Simulation summary

monoclinic CsO$_8$P$_2$Ta [C2/m]
functional: HSE06
average volume per atom: 17.4 Å³ per atom

(001) LaRhBN surface [P4/nmm, No. 129], 14.9 Å thick film
functional: HSE06
remark: doubtful: it includes the strain energy of another functional's geometry
surface energy per unit area: 0.98 J/m2

(100) MoGeSi surface [P4/nmm, No. 129], 6.8 Å thick film
functional: r2SCAN+SOC
remark: doubtful: it includes the strain energy of another functional's geometry
surface energy per unit area: 2.12 J/m2

(110) MgNbCo<sub>2</sub> surface [Fm-3m, No. 225], 10.6 Å thick film
functional: PBEsol+DMFT
largest long-lived d-shell local moment in the paramagnetic state: 0.359 Bohr magnetons
largest instantaneous d-electron local moment: 1.806 Bohr magnetons
m*/m<sub>band</sub>: 1.526

InGaNAs [P3m1, No. 156]
functional: SevenNet-0 (machine-learned potential)
Voigt–Reuss–Hill shear modulus: 23.48 GPa
E<sub>VRH</sub>: 62.89 GPa
elastic tensor component C<sub>11</sub>: 100.8 GPa
elastic tensor component C<sub>12</sub>: 52.29 GPa
elastic tensor component C<sub>13</sub>: 44.34 GPa
elastic tensor component C<sub>33</sub>: 102.3 GPa

Ca2IrPd3Ga4 [C222]
functional: vdW-DF2
mean density of states in a window of roughly ±0.4 eV centred on E<sub>F</sub>: 0.439 states/eV per atom

TaNi7As2 [I4/mmm], (100) surface, 7.3 Å film
functional: MACE-MPA-0 (machine-learned potential)
surface energy per unit area: 1.66 J/m2

Rh<sub>3</sub>CuAl<sub>2</sub> [P4/mmm, No. 123], Cu<sub>Rh</sub><sup>0</sup> (8-fold site), 24 atoms/cell
functional: r²SCAN
average outward displacement of the defect's nearest neighbors: -0.011 Å
maximum atomic displacement in the host lattice: 0.066 Å

NiCu<sub>7</sub> [P2/m, No. 10]
functional: r2SCAN+rVV10
mean density of states in a window of roughly ±0.4 eV centred on E<sub>F</sub>: 0.417 states/eV per atom

In<sub>6</sub>GaAs<sub>2</sub>Sb<sub>5</sub> [R3m, No. 160], Al<sub>In</sub> (site 4 of 6), with 4.17% aluminum
functional: WC
computed energy gap between occupied and unoccupied states: 0.000 eV

(110) Sr<sub>5</sub>Au<sub>4</sub>Ge surface [P4/mmm, No. 123], 10.6 Å thick film
functional: GGA-PBEsol
mean density of states in a window of roughly ±0.2 eV centred on E<sub>F</sub>: 0.593 states/eV per atom

Ti4AuZnC2 [P-6m2], (11-20) surface, 6.1 Å film
functional: HISS
remark: doubtful: it includes the strain energy of another functional's geometry
surface energy per unit area: 2.31 J/m2

HgZnSTe [P63mc], Se substituting for Te, 1 in 8
functional: GGA-PBEsol
substitution energy E<sub>sub</sub>: -0.37 eV

(10-10) Sc<sub>3</sub>CoAl<sub>3</sub>Sn<sub>2</sub> surface [P-62m, No. 189], 6.0 Å thick film
functional: GGA-PBEsol
electron work function: 3.99 eV

(100) Sc<sub>2</sub>PdCu<sub>2</sub> surface [I4/mmm, No. 139], 9.9 Å thick film
functional: r²SCAN
surface energy per unit area: 1.80 J/m2

(10-10) PdNi<sub>5</sub> surface [P-3m1, No. 164], 4.4 Å thick film
functional: vdW-DF2
electron work function: 4.85 eV

(001) IrBiO<sub>4</sub> surface [P2<sub>1</sub>/c, No. 14], 11.0 Å thick film
functional: r²SCAN
electron work function: 5.30 eV

Sn<sub>3</sub>GeS<sub>4</sub>Se<sub>2</sub>Te<sub>2</sub> [Cm, No. 8]
functional: r2SCAN+D3(BJ)
remark: doubtful: the cell and its end members may not have kept one structure
alloy formation enthalpy from the Pm parent compounds Ge<sub>2</sub>S<sub>2</sub>SeTe and Sn<sub>2</sub>S<sub>2</sub>SeTe: 13.51 meV per atom

(010) Pt<sub>3</sub>Ni<sub>4</sub> surface [Immm, No. 71], 8.9 Å thick film
functional: r²SCAN
total magnetic moment per atom: 0.67 μB per atom

In3AsSSe2 [Pmn21], (100) surface, 10.3 Å film
functional: BEEF-vdW
remark: doubtful: it includes the strain energy of another functional's geometry
surface energy per unit area: 0.38 J/m2

(100) NbRh surface [Pmma, No. 51], 13.6 Å thick film
functional: PET-MAD-S 1.6 (machine-learned potential)
surface energy per unit area: 2.24 J/m2

Bi4S5Se [C2/m], (010) surface, 4.0 Å film
functional: HSE06
computed minimum direct energy gap: 2.101 eV

CoNi<sub>2</sub>Ir [P4/mmm, No. 123]
functional: r²SCAN
theoretical density: 12.95 g cm⁻³
avg. NN distance r<sub>NN</sub>: 2.527 Å
average nearest-neighbor distance around Ir (CN = 12): 2.557 Å
average nearest-neighbor distance around Ni (CN = 12): 2.557 Å

(100) Y<sub>3</sub>Pt<sub>2</sub>Ni surface [P2<sub>1</sub>/m, No. 11], 10.9 Å thick film
functional: HISS
computed E<sub>g</sub>: 0.00 eV